Task: estimate the PBEsol result for TiVO4 in I-4m2, #119.
Answer: lattice constant a 3.754 Å, lattice constant c 9.388 Å, density 4.087 g/cm³, mean distance to the nearest neighbour 1.915 Å and shortest distance between two atoms 1.908 Å

Task: estimate the PBE result for a Ba-for-Sr substitution in tetragonal strontium hafnium oxide in I4/mcm, #140 (sublattice concentration 1/8).
Answer: lattice constant a 5.809 Å, lattice constant c 8.359 Å, mean distance from the doped site to its 8 nearest neighbours 2.844 Å and change in volume per atom 0.810 %

Task: estimate the PBEsol result for Bi substituting for Si (site 1 of 2) in GeSi3O8 in Cmmm (1 in 12).
Answer: lattice constant a 6.063 Å, lattice constant b 6.157 Å, lattice constant c 5.580 Å, mean distance from the doped site to its 6 nearest neighbours 2.104 Å and change in volume per atom 5.349 %

Task: estimate the PBEsol result for a (111)-oriented film of La2MnGa6 (around 10 Å in thickness, indices relative to the ordered structure's axes).
Answer: lattice constant a 6.280 Å, mean distance to the nearest neighbour 2.627 Å and height between the outermost atoms 7.891 Å